Fe3AlGe2 (space group Cmmm, orthorhombic) by DFT (PBEsol) -> N(E) within ~0.4 eV of EF 0.641 states/eV per atom, spin polarization near EF -54.73 %, highest zone-center phonon frequency of the computed cell 387.0 cm-1, largest local spin magnetic moment μ_spin 1.503 Bohr magnetons
Pb3Sn3S2Se4 (space group P-3m1, trigonal), ε_[1-100] = +2.25%, uniaxial by rev-vdW-DF2 -> volume 28.5 A^3/atom
V2Co2SiGe (space group P-4m2, tetragonal) by r2SCAN meta-GGA -> formation energy referenced to the F-43m phases of VCoGe and VCoSi 0.749 meV/atom
AgRu7 (space group P4/mmm, tetragonal) by GFN1-xTB (tight binding) -> Hill-averaged shear modulus GH 90.14 GPa, Young's modulus (Voigt–Reuss–Hill average) 230.5 GPa, stiffness matrix element C11 351.9 GPa, stiffness matrix element C12 67.58 GPa, stiffness matrix element C13 117.1 GPa, stiffness matrix element C33 258.6 GPa
B3N2P (space group Imm2, orthorhombic), +3.6% biaxial strain parallel to (100), zero out-of-plane strain by r2SCAN meta-GGA -> lowest Γ-point phonon frequency excluding acoustic modes (imaginary reported as negative) 386.1 cm-1
dicalcium silicide (space group Fm-3m, cubic), ε_[001] = +4.5%, uniaxial by DFT (PBEsol) -> strain-induced change in total energy 14.68 meV/atom, uniaxial stress (tension positive) 3.517 GPa
ScMoN3 (space group Cmcm, orthorhombic), lattice parameters set to YMoN3 values by r2SCAN meta-GGA -> average distance from each atom to its closest neighbor 1.962 angstrom, average distance from the Sc site to its 7 nearest neighbors 2.396 angstrom
TiPt2O6 (space group P-31m, trigonal) by HSE06 hybrid DFT -> computed bandgap 2.23 eV
BaPtZnGa2 (space group I-4m2, tetragonal) by DFT (PBEsol) -> volume 21.1 A^3/atom
CsRbLi2Zn2S4 (space group C2, monoclinic) by r2SCAN meta-GGA -> static k value 9.1
CsSnGaF6 (space group P1, triclinic) by SG4 -> volume 18.8 A^3/atom
InCdBiBr2Cl4 (space group C2) by r2SCAN+SOC -> conduction-band effective mass 1.17 m_e
Rb2NaTa3O9 (space group P-3m1, trigonal) by MACE-MPA-0+D3(BJ) (machine-learned potential) -> volume 13.0 A^3/atom
BaSrNb2O6 (space group Fm-3m, cubic), at a pressure of 10 GPa by DFT-LDA -> volume 12.3 A^3/atom
VClBr3 (space group Pmn21), at 2 GPa by DFT-LDA -> computed bandgap 0.00 eV
LaCuSn (space group F-43m, cubic) by PET-OMAD-S (machine-learned potential) -> polycrystalline longitudinal sound velocity 3.781 km s⁻¹, transverse sound velocity vt of the polycrystalline aggregate 1.827 km s⁻¹, elastic-constant Debye temperature TD 210.4 K
Rb2InBiBrCl5 (space group P1, triclinic) by r2SCAN meta-GGA -> formation energy per atom -1.56 eV/atom
calcium thioaluminate (space group I422, tetragonal) by MACE-MPA-0+D3(BJ) (machine-learned potential) -> stiffness matrix element C44 31.55 GPa, Poisson's ratio (Hill) 0.254, polycrystalline longitudinal sound velocity 5.759 km s⁻¹, transverse sound velocity vt of the polycrystalline aggregate 3.308 km s⁻¹, elastic-constant Debye temperature TD 396.1 K
WNbMo3 (space group R3m) by DFT (PBEsol) -> room-temperature resistivity 4.9 μΩ cm
magnesium selenate (space group I-4, tetragonal), +1.5% biaxial strain parallel to (001), zero out-of-plane strain by MS0 -> strain-induced change in total energy 0.075 meV/atom, avg. in-plane stress (+ = tension) 0.419 GPa
Na2LiTlI4 (space group Cmmm, orthorhombic), -0.5% (010) biaxial strain by DFT-LDA -> lowest Γ-point phonon frequency excluding acoustic modes (imaginary reported as negative) 33.01 cm-1, ε∞ (isotropic average) 4.714, direction-averaged n(0) 2.171
HgMg5S3Se3 (space group P3m1, trigonal) by BEEF-vdW -> reciprocal of the direction-averaged inverse hole effective mass 0.534 m_e
MgGe3S2Se2 (space group R-3m) by r2SCAN meta-GGA -> calculated density 4.669 g/cm^3, average distance from each atom to its closest neighbor 2.728 angstrom, unit-cell parameter a 3.880 angstrom, average distance from the Ge site to its 6 nearest neighbors 2.772 angstrom
chalcopyrite ZnGeP2 (space group I-42d), +2.4% biaxial strain in the (001) plane by MACE-MPA-0 (machine-learned potential) -> strain-induced change in total energy 6.458 meV/atom, avg. in-plane stress (+ = tension) 2.071 GPa